First-principles data

When ScGaO3 (space group Pnma) is calculated with GGA-PBEsol, the calculated minimum direct band gap is 4.347 eV.
We ran HSE06 on an isolated sheet of Mo4 S1 Se5 Te2 and found that its calculated E$_g$ is 1.8 eV.
When ZrTiSi2Ge2 (space group P2) is calculated with GGA-PBEsol, the D(E) averaged from about 0.4 eV below to about 0.4 eV above E$_F$ is 0.350 states/eV per atom.
When an isolated sheet of O3 Pb1 Se1 (space group P2$_1$/m, #11) (layer count 1) is calculated with rVV10, the m$_e$* is 0.92 mₑ.
We ran PET-OMAD-S (machine-learned potential) on ordered Pt$_2$Ge$_{0.5}$Si$_{0.5}$ (space group C2/m, #12) and found that its bulk modulus B$_0$ is 203 GPa.
When a neutral I vacancy in Li2HgI4 (space group P-42m) (28-atom cell) is calculated with LDA (remark: doubtful), the total spin moment per cell is 0.000 μ_B and the largest on-site spin moment is 0.000 μ_B.
When a neutral missing indium atom (v$_{In}$) in Ga1 In1 O3 (space group R32, #155) (cell size N$_{atoms}$ = 40) is calculated with GGA-PBEsol, the total spin moment per cell is 3 μ_B and the largest on-site spin moment is 0.407 μ_B.
We ran CHGNet 0.3.0 (machine-learned potential) on Cs1 O1(010) (space group Immm, #71) (6.4 Å thick layer) and found that its E$_{surf}$ is 0.0 J m-2.
We ran MACE-MPA-0 (machine-learned potential) on a Ba dopant on a Th site in ThSbTe (space group P4/nmm) (1-in-8 replacement) and found that its substitution energy E$_{sub}$ is -0.2 eV.
When Au1 O2 Sc1(10-10) (space group P6$_3$/mmc, #194) (13.9 Å thick layer) is calculated with WC (remark: doubtful: it includes the strain energy of another functional's geometry), the E$_{surf}$ is 0.9 J m-2.
When Pb3CdSn2Te3Se3 (space group Amm2) is calculated with GGA-PBEsol, the D(E) averaged from about 0.4 eV below to about 0.4 eV above E$_F$ is 0.111 states/eV per atom.
We ran EAM (force field) on Al3 Cu1 Pt1 Ti1(010) (space group Amm2, #38) (5.5 Å thick layer) and found that its E$_{surf}$ is 1.3 J m-2.
We ran GGA-PBE on Pb2 W1 (space group P6$_2$22, #180) and found that its D(E) averaged from about 0.2 eV below to about 0.2 eV above E$_F$ is 0.706 states/eV per atom.
When sulfur incorporated on the chlorine sublattice (S$_{Cl}$) in ordered RbCl$_{0.5}$I$_{0.5}$ (space group P4/mmm, #123) (sublattice concentration 1/8) is calculated with GGA-PBEsol, the substitution energy E$_{sub}$ is 3.2 eV.
When a (110) surface slab of O2 Sn1 (thickness ≈ 7 Å) is calculated with HSEsol, the electron affinity (EA) is 5.1 eV.
When Cd1 Mg7 S6 Se4 Zn2 (space group P1, #1) is calculated with r²SCAN, the m$_h$* (harmonic average over directions) is 0.816 mₑ and the ΔE$_{mix}$ vs. Imm2 Cd$_4$ZnS$_3$Se$_2$ and Imm2 Mg$_4$ZnS$_3$Se$_2$ is -2.048 meV/atom.